Ba₂SrPbSe₄ (space group P2/m), biaxially strained by +0.75% in the (001) plane by DFT-PBEsol -> εs 21
Ra2AsI (space group R-3m), -3% uniaxial strain along [11-20] by DFT-r2SCAN -> average volume per atom 46 Å³/atom
HfZn₂Ge (space group P4/mmm) by LDA (VWN) -> electronic DOS in a window of about ±0.2 eV centered on the Fermi energy 0.369 states/eV per atom, ⟨vF⟩ 7.106 10⁵ m/s
V₂Ni (space group Fmmm), biaxially strained by +1% in the (010) plane by PET-OMat-S (machine-learned potential) -> E(ε) − E(0) 2.117 meV/atom, average in-plane stress (tensile positive) 2.606 GPa